First-principles data

compound  symmetry  case  method  remark  result  lab value
Mg2ScPd3  P4/mmm  +3% uniaxial strain along [110], other dimensions held  r2SCAN  without LO-TO splitting  highest zone-center phonon 291 cm⁻¹  -
Ba₂Zn₄Bi₃P  No. 21  -1.5% equibiaxial strain in (001)  r2SCAN+SOC  -  volume 26.0 Å³ per atom  -
Ba₃SeTe₂  No. 164  -  PBEsol  -  volume 39.5 Å³ per atom  -
GeSi₃  No. 156  -  r2SCAN  doubtful: two programs disagree under PBEsol  lattice thermal conductivity along the c axis at 300 K 58.77 W/(m K)  Si0.75Ge0.25 (alloy, amorphous): thermal conductivity = 0.76 W/(m K) (298 K, sputtered film, out-of-plane)
Sc₂AsPSe₈  No. 1  at the lattice parameters of Au₂AsPSe₈  B3LYP  doubtful  theoretical band gap 1.02 eV  -
Cd₄HgSe₅  No. 160  at 2 GPa  PBEsol0+SOC  -  theoretical band gap 1.46 eV  -
Ba2MgN6C6O6  R-3  -  PBEsol  -  lowest optical phonon at the zone centre (negative if imaginary) 83.17 cm⁻¹  -
SrNiLiGa  R3m  -  HSE06  -  density of states within about 0.2 eV of the Fermi level 0.516 states/eV per atom; mean Fermi velocity 5.034 10⁵ m/s  -
Li₃Te₂  No. 164  -  r2SCAN  -  resistivity times mean free path, ρλ (along c) 10.86 10⁻¹⁶ Ω m²  -
Hf₂VW  No. 225  -  HSE06  -  magnetic moment 0.60 μB per atom  -
Pb₄CdSTe₄  No. 160  -  PBE0  -  theoretical band gap 1.52 eV  -
Sr₂Lu₂Cu₂Se₃S₃  No. 8  -  PBEsol  doubtful  static dielectric constant 15.8  -
Sc₃GaAl₂N₆  No. 164  -  PET-OMAD-S (machine-learned potential)  -  shear modulus (Hill average) 128.5 GPa; Young's modulus (Hill average) 323.3 GPa; elastic constant C11 435.1 GPa; elastic constant C12 131.3 GPa; elastic constant C13 101.7 GPa; elastic constant C33 464.4 GPa  -
MnCo₃Ni  No. 8  -  PBEsol  doubtful: the run may have ended in a false, metastable or unconverged electronic or spin state  bulk modulus 240 GPa  -
RbTlGeCl₅Br  No. 44  -  PBEsol  -  formation energy -1.19 eV per atom  -
InGaAlN₃  No. 156  -  PBEsol  -  bulk modulus 168 GPa  -